DFT results

Crystal  Symmetry  Theory  States at the Fermi level [per eV per atom]
Hf₂SnC  R-3m  DFT-r2SCAN  0.44